Simulation summary

Sr3Au4Si4 (Immm)
functional: the bands' velocities (r2SCAN, with PBEsol's spin-orbit correction)
unscreened plasma frequency ωp from the r²SCAN functional: 3.74 eV

Ni3Ti-type HfPd3
functional: r²SCAN
unscreened plasma frequency ωp from the r²SCAN functional: 2.91 eV
ρ(300 K) for 8 nm × 8 nm wire from r2SCAN: 46.3 μΩ·cm
r2SCAN electron-phonon resistivity at 77 K in the Ziman approximation: 2.02 μΩ·cm
Drude momentum relaxation time at T = 300 K calculated with r²SCAN: 48.4 fs
phonon-limited temperature coefficient of resistivity α (300 K): 0.355 % per K
r2SCAN electrical resistivity anisotropy ratio (max/min): 1.27

LaPd5Sc4 (P4/mmm, no. 123)
functional: r²SCAN
unscreened plasma frequency ωp from the r²SCAN functional: 4.88 eV
ρ(300 K) for 8 nm × 8 nm wire from r2SCAN: 18.2 μΩ·cm
r2SCAN electron-phonon resistivity at 77 K in the Ziman approximation: 3.67 μΩ·cm
Drude momentum relaxation time at T = 300 K calculated with r²SCAN: 11.4 fs
temperature coefficient of the phonon-limited resistivity at 300 K in r2SCAN: 0.347 % per K
maximum-to-minimum directional resistivity ratio: 4.89

ReTi2 (P-3m1, no. 164)
functional: the bands' velocities (r2SCAN, with PBEsol's spin-orbit correction)
unscreened plasma frequency ωp from the r²SCAN functional: 4.28 eV

InS2Ta (P-6m2, no. 187)
functional: the bands' velocities (r2SCAN, with PBEsol's spin-orbit correction)
unscreened plasma frequency ωp from the r²SCAN functional: 3.81 eV

InSn2S4 (R-3m), spin-orbit: if heavy
functional: the bands' velocities (r2SCAN, with PBEsol's spin-orbit correction)
unscreened plasma frequency ωp from the r²SCAN functional: 2.72 eV

C4O3Zr8 (C2/m, no. 12)
functional: r²SCAN
unscreened plasma frequency ωp from the r²SCAN functional: 3.31 eV
ρ(300 K) for 8 nm × 8 nm wire from r2SCAN: 64.8 μΩ·cm
r2SCAN electron-phonon resistivity at 77 K in the Ziman approximation: 4.05 μΩ·cm
Drude momentum relaxation time at T = 300 K calculated with r²SCAN: 9.3 fs
temperature coefficient of the phonon-limited resistivity at 300 K in r2SCAN: 0.434 % per K
maximum-to-minimum directional resistivity ratio: 1.76

CPV3 (Cmcm, no. 63)
functional: r²SCAN
unscreened plasma frequency ωp from the r²SCAN functional: 3.67 eV
ρ(300 K) for 8 nm × 8 nm wire from r2SCAN: 41.8 μΩ·cm
r2SCAN electron-phonon resistivity at 77 K in the Ziman approximation: 4.71 μΩ·cm
Drude momentum relaxation time at T = 300 K calculated with r²SCAN: 6.9 fs
temperature coefficient of the phonon-limited resistivity at 300 K in r2SCAN: 0.416 % per K
r2SCAN electrical resistivity anisotropy ratio (max/min): 2.66